- In2Ba7Se6F8 (C2/m, No. 12), hole carriers: r²SCAN+SOC Seebeck coefficient (1e+18 cm⁻³ doping, 600 K) 629 μV K⁻¹, Seebeck coefficient (1e+19 cm⁻³ doping, 600 K) 431 μV K⁻¹, Seebeck coefficient (1e+20 cm⁻³ doping, 600 K) 237 μV K⁻¹, Seebeck coefficient (1e+21 cm⁻³ doping, 600 K) 87 μV K⁻¹
- CuAu-I Ga0.5Al0.5As, hole carriers: r²SCAN+SOC Seebeck coefficient (1e+18 cm⁻³ doping, 600 K) 587 μV K⁻¹, Seebeck coefficient (1e+19 cm⁻³ doping, 600 K) 391 μV K⁻¹, Seebeck coefficient (1e+20 cm⁻³ doping, 600 K) 210 μV K⁻¹, Seebeck coefficient (1e+21 cm⁻³ doping, 600 K) 86 μV K⁻¹